Within r²SCAN-L, a Zn-for-Si substitution (ZnSi) in Ir3Si [I4/mcm] (1 in 8) (remark: doubtful: it includes the strain energy of another functional's geometry) is found to have a substitution energy of 1.72 eV.
The (101) facet of Pt4Au [I4/m] (10.0 Å film) was studied in rev-vdW-DF2 (remark: doubtful: it includes the strain energy of another functional's geometry), where its surface energy equals 2.16 J/m2.
The (0001) facet of PdAg3 [P63/mmc] (11.6 Å film) was studied in DFT (r2SCAN) (remark: doubtful), where its density of states within about 0.2 eV of the Fermi level equals 0.278 states/eV per atom.
Within hybrid DFT (HSE06), Ru6GeSi5 [Pmmm] is found to have a density of states within about 0.4 eV of the Fermi level of 0.120 states/eV per atom.
Within MACE-MPA-0 (machine-learned potential), Sc2RhPd [P4/mmm] is found to have a shear modulus (Hill average) of 41.79 GPa, a Young's modulus (Hill average) of 112.0 GPa, an elastic constant C11 of 170.6 GPa, an elastic constant C12 of 89.38 GPa, an elastic constant C13 of 93.93 GPa and an elastic constant C33 of 155.6 GPa.
A Re-for-Os substitution (ReOs) in CsK2OsO4 [I-4m2] (1 in 4) was studied in DFT (PBEsol) (remark: doubtful: two programs disagree under PBEsol), where its density of states within about 0.4 eV of the Fermi level equals 0.331 states/eV per atom, its spin polarisation near the Fermi level equals 64.78 % and its net spin moment of the cell equals 3 μB.
Within HISS, a (100) film of IrNi4 (about 8 Å thick ({310} on the underlying cubic axes)) is found to have a calculated band gap of 0.00 eV.
Within DFT (r2SCAN), neutral interstitial N (N_i) in Ca5Sn2Sb [I4/mcm] (32-atom cell, from the pure elements) is found to have a formation energy of -1.68 eV.